Calculated properties

When Ba₂HfMoO₆ in I4/mmm, #139 is calculated with r²SCAN+U, the separation of the two highest valence bands in the VBM spin channel is 0.00 eV.